Computed values

- WN(101̄2)/SrTiO₃(100) junction: r2SCAN+rVV10 shortest interfacial contact distance 1.95 Å, dipole potential step across the interface 0.347 eV
- ZnSe(100) deposited on Cu₂ZnGeSe₄(001): r2SCAN+rVV10 with HSE06 band edges valence band offset (ZnSe relative to Cu₂ZnGeSe₄) -0.0256 eV, conduction band offset (ZnSe relative to Cu₂ZnGeSe₄) 1.52 eV
- Ga₂GeP₄Zn (space group #121): r²SCAN energy above the lowest-energy combination of other phases 7 meV/atom
- In₂O₆Te (space group #150): an estimate of the branch point (r2SCAN) charge neutrality level (CNL) measured from the top of the valence band 3.04 eV